Mn3Co8Si5 (Pm-3m, No. 221), neutral missing Mn atom by r2SCAN with the RPA's correction => RPA-corrected E_f(V_Mn) 1.67 eV
Mn2NiAl (F-43m), neutral Mn vacancy by r2SCAN with the RPA's correction => RPA-corrected E_f(V_Mn) 0.42 eV